{"compound": "InGaZnO4", "space_group": "P2/m", "system": "Y_Ga defect, with its cations ordered, in its lowest form at each charge", "method": "hybrid DFT (HSE06)", "remark": "not checked against measurements", "relaxation volume of the defect with charge 0 [Å³]": 13.7, "slope of the defect formation energy versus biaxial strain in the (001) plane (tensile positive) for charge state 0 [meV/%]": -62, "slope of defect formation energy vs. axial tensile strain, uniaxial stress in the [100] direction, q = 0 [meV/%]": -3}
{"compound": "diamond cubic Si", "space_group": "Fd-3m", "system": "interstitial Ta, in its lowest form at each charge", "method": "DD-r2SCAN", "relaxation volume of the defect with charge 0 [Å³]": 6.5, "slope of the defect formation energy versus biaxial strain in the (001) plane (tensile positive) for charge state 0 [meV/%]": -51, "strain derivative of the defect formation energy for uniaxial stress along [110] (tensile strain positive), charge state 0, minimum over defect orientations [meV/%]": -29, "dE_f/dε for uniaxial stress ∥ [110] (ε > 0 in tension, q = 0, max. over orientations) [meV/%]": -19}
{"compound": "HfO2", "space_group": "Pca21", "system": "interstitial Ti, in the lowest form on its migration path", "method": "hybrid DFT (HSE06)", "remark": "not checked against measurements", "relaxation volume in charge state +4 with the Fermi level at the valence band maximum [Å³]": 25.1, "ΔV_rel (q = +4, E_F = E_C) [Å³]": 30.7}
{"compound": "zincblende Si0.5Ge0.5", "system": "B_Ge–P_Ge pair, an ordered alloy, in its lowest form at each charge", "method": "DD-r2SCAN", "remark": "not checked against measurements", "relaxation volume of the defect with charge 0 [Å³]": -27.0, "lowest (most negative or least positive) strain derivative of the formation energy among defect orientations, (001) biaxial tension, q = 0 [meV/%]": 188, "max. slope of formation energy vs. (001) biaxial tensile strain across orientational variants of the defect, charge 0 [meV/%]": 192, "strain derivative of the defect formation energy for uniaxial stress along [110] (tensile strain positive), charge state 0, minimum over defect orientations [meV/%]": 89, "dE_f/dε for uniaxial stress ∥ [110] (ε > 0 in tension, q = 0, max. over orientations) [meV/%]": 93}
{"compound": "4H-SiC", "system": "Cl_C–Va_C pair, in its lowest form at each charge", "method": "DD-r2SCAN", "remark": "not checked against measurements", "relaxation volume in charge state +3 with the Fermi level at the valence band maximum [Å³]": 9.1, "ΔV_rel (q = +3, E_F = E_C) [Å³]": 10.5, "strain derivative of the defect formation energy, dE_f/dε, for biaxial tension in the (001) plane, q = +3, E_F at the VBM [meV/%]": -156, "rate of change of the formation energy with uniaxial-stress tensile strain along [100], q = +3, Fermi energy at the valence band edge, lowest value over orientations [meV/%]": -92, "formation energy change per unit tensile strain under [100] uniaxial stress, highest value over orientations, q = +3, E_F at the valence band maximum [meV/%]": -48}
{"compound": "wurtzite GaN", "space_group": "P63mc", "system": "Ge on N's site, in its lowest form at each charge", "method": "DD-r2SCAN", "remark": "not checked against measurements", "relaxation volume of the defect with charge 0 [Å³]": 18.0, "slope of the defect formation energy versus biaxial strain in the (001) plane (tensile positive) for charge state 0 [meV/%]": -300, "strain derivative of the defect formation energy for uniaxial stress along [100] (tensile strain positive), charge state 0, minimum over defect orientations [meV/%]": -146, "dE_f/dε for uniaxial stress ∥ [100] (ε > 0 in tension, q = 0, max. over orientations) [meV/%]": -78}
{"compound": "Cu2Al3", "space_group": "P-3m1", "system": "Cu_Al defect, the 2d Al site", "method": "DFT (r2SCAN)", "ΔV_rel, 180-site supercell [Å³]": -4.4, "shortest defect–Cu distance [Å]": 2.52, "Bader net charge of the copper atom forming the defect [e]": -0.32}
{"compound": "AlN", "system": "Li_Al–Va_N pair, in its lowest form at each charge", "method": "hybrid DFT (HSE06)", "remark": "not checked against measurements", "relaxation volume in charge state -1 with the Fermi level at the valence band maximum [Å³]": 0.6, "ΔV_rel (q = -1, E_F = E_C) [Å³]": -6.4, "strain derivative of the defect formation energy, dE_f/dε, for biaxial tension in the (001) plane, q = -1, E_F at the VBM [meV/%]": -143, "rate of change of the formation energy with uniaxial-stress tensile strain along [100], q = -1, Fermi energy at the valence band edge, lowest value over orientations [meV/%]": -59, "formation energy change per unit tensile strain under [100] uniaxial stress, highest value over orientations, q = -1, E_F at the valence band maximum [meV/%]": -34}
{"compound": "sapphire (Al2O3)", "system": "N_O–Va_Al pair, in its lowest form at each charge", "method": "DFT (r2SCAN)", "remark": "not checked against measurements", "relaxation volume in charge state -3 with the Fermi level at the valence band maximum [Å³]": 8.6, "ΔV_rel (q = -3, E_F = E_C) [Å³]": -15.3}
{"compound": "CsCl-type RuAl", "system": "Zr_Ru defect", "method": "DFT (r2SCAN)", "remark": "not checked against measurements", "relaxation volume ΔV_rel [Å³]": 10.7, "slope of the defect formation energy versus biaxial strain in the (001) plane (tensile positive) [meV/%]": -158, "strain derivative of the defect formation energy under uniaxial tension along [100] [meV/%]": -54}
{"compound": "α-quartz SiO2", "space_group": "P3221", "system": "Zn_Si defect, in its lowest form at each charge", "method": "hybrid DFT (HSE06)", "remark": "not checked against measurements", "relaxation volume in charge state -2 with the Fermi level at the valence band maximum [Å³]": 12.3, "ΔV_rel (q = -2, E_F = E_C) [Å³]": -21.4, "strain derivative of the defect formation energy, dE_f/dε, for biaxial tension in the (001) plane, q = -2, E_F at the VBM [meV/%]": -63, "rate of change of the formation energy with uniaxial-stress tensile strain along [100], q = -2, Fermi energy at the valence band edge, lowest value over orientations [meV/%]": -43, "formation energy change per unit tensile strain under [100] uniaxial stress, highest value over orientations, q = -2, E_F at the valence band maximum [meV/%]": -4}
{"compound": "GaP", "system": "N_i defect, in the lowest form on its migration path", "method": "DFT (PBEsol)", "remark": "not checked against measurements", "relaxation volume in charge state -1 with the Fermi level at the valence band maximum [Å³]": 8.9, "ΔV_rel (q = -1, E_F = E_C) [Å³]": 12.3}